{"compound": "the reaction C2H5* → CH3* + CH2* on Ru(10-15)", "method": "harmonic transition-state theory on rev-vdW-DF2", "remark": "this method missed its lab check on barriers", "log10 of the forward rate coefficient in s⁻¹ at 200 °C": 3.5, "log10 of the forward rate coefficient in s⁻¹ at 300 °C": 5.3, "log10 of the forward rate coefficient in s⁻¹ at 400 °C": 6.6, "log10 k_b (s⁻¹ per site, unit coverages) at 300 °C": 1.5}
{"compound": "Rh(PF₃)₂* → Rh(PF₃)* + PF₃* on Rh(111)", "method": "harmonic transition-state theory on rev-vdW-DF2", "remark": "this method missed its lab check on barriers; an earlier saddle may be higher", "log10 of the forward rate coefficient in s⁻¹ at 200 °C": 11.9, "log10 of the forward rate coefficient in s⁻¹ at 300 °C": 12.0, "log10 of the forward rate coefficient in s⁻¹ at 400 °C": 12.1, "log10 k_b (s⁻¹ per site, unit coverages) at 300 °C": 11.4}